First-principles data

FeMn2Mo3Nb3W3 in Imm2 by DFT (PBEsol) => volume 14.7 Å³ per atom
Ca6Ni2PdIn3 in Cmmm by DFT-LDA => calculated band gap 0.00 eV